{"formula": "orthorhombic TiPt2Si", "sg": "Cmcm", "xc": "r2SCAN meta-GGA", "colour CIELAB (L*)": 80, "colour CIELAB (a*)": -1, "colour CIELAB (b*)": 2, "colour CIELAB (C*)": 2}
{"formula": "Na3PoS2", "sg": "Ibam", "xc": "r2SCAN+rVV10", "colour CIELAB (L*)": 60, "colour CIELAB (a*)": -7, "colour CIELAB (b*)": 4, "colour CIELAB (C*)": 8}
{"formula": "Nb8PdSi2Sb4", "sg": "I-42m", "xc": "r2SCAN meta-GGA", "colour CIELAB (L*)": 78, "colour CIELAB (a*)": 0.00, "colour CIELAB (b*)": 4, "colour CIELAB (C*)": 4}
{"formula": "hexagonal ZnZrSi", "sg": "P-6m2", "xc": "r2SCAN meta-GGA", "colour CIELAB (L*)": 76, "colour CIELAB (a*)": 1, "colour CIELAB (b*)": 0.00, "colour CIELAB (C*)": 1}
{"formula": "tetragonal Fe8V", "sg": "I4/mmm", "xc": "r2SCAN meta-GGA", "colour CIELAB (L*)": 78, "colour CIELAB (a*)": 1, "colour CIELAB (b*)": 1, "colour CIELAB (C*)": 1}
{"formula": "rhombohedral InNi8Sc3", "sg": "R3m", "xc": "r2SCAN meta-GGA", "colour CIELAB (L*)": 80, "colour CIELAB (a*)": 3, "colour CIELAB (b*)": 3, "colour CIELAB (C*)": 4}
{"formula": "rhombohedral Y8GeTe4Se3", "sg": "R-3m", "xc": "r2SCAN+rVV10", "colour CIELAB (L*)": 59, "colour CIELAB (a*)": 2, "colour CIELAB (b*)": 3, "colour CIELAB (C*)": 4}
{"formula": "rhombohedral PdIr2Rh", "sg": "R-3m", "xc": "r2SCAN meta-GGA", "colour CIELAB (L*)": 91, "colour CIELAB (a*)": 0.00, "colour CIELAB (b*)": 3, "colour CIELAB (C*)": 3}
{"formula": "tetragonal GaCo2Mg", "sg": "P4/mmm", "xc": "r2SCAN meta-GGA", "colour CIELAB (L*)": 79, "colour CIELAB (a*)": 1, "colour CIELAB (b*)": 5, "colour CIELAB (C*)": 5}
{"formula": "hexagonal Al3Ti10Sb3", "sg": "P-62m", "xc": "r2SCAN meta-GGA", "colour CIELAB (L*)": 78, "colour CIELAB (a*)": 1, "colour CIELAB (b*)": 11, "colour CIELAB (C*)": 11}
{"formula": "cubic CeN", "sg": "Fm-3m", "xc": "r2SCAN meta-GGA", "colour CIELAB (L*)": 62, "colour CIELAB (a*)": -11, "colour CIELAB (b*)": -9, "colour CIELAB (C*)": 14}
{"formula": "orthorhombic La4GeSiSe2", "sg": "Imma", "xc": "r2SCAN+rVV10", "colour CIELAB (L*)": 62, "colour CIELAB (a*)": 1, "colour CIELAB (b*)": -3, "colour CIELAB (C*)": 3}